Computed values

1. Pd7In (I4/mmm): revTPSS theoretical band-gap energy 0.00 eV
2. HgAg<sub>2</sub>SiS<sub>4</sub> (I-42m, No. 121): HSE06 theoretical band-gap energy 1.53 eV
3. Mg16Ti7SiO32 (C2): r2SCANh theoretical band-gap energy 4.92 eV
4. beta-Ga2Se3 (Cc): an optimally tuned hybrid with spin-orbit coupling theoretical band-gap energy 2.50 eV; vs experiment: band gap 1.96 eV (β, 300 K, indirect, electroabsorption)
5. Al<sub>36</sub>MnTi<sub>36</sub>Zr<sub>35</sub> (R-3m, No. 166): PBEsol theoretical band-gap energy 0.00 eV
6. Ru<sub>16</sub>MnBa<sub>7</sub>O<sub>48</sub> (P31m, No. 157): HSE06 theoretical band-gap energy 1.84 eV
7. Bi<sub>2</sub>Si<sub>3</sub>O<sub>9</sub> (P6<sub>3</sub>/m, No. 176): r2SCANh theoretical band-gap energy 5.15 eV
8. Sc<sub>4</sub>Ca<sub>3</sub>O<sub>9</sub> (R3, No. 146): HSE06 theoretical band-gap energy 5.76 eV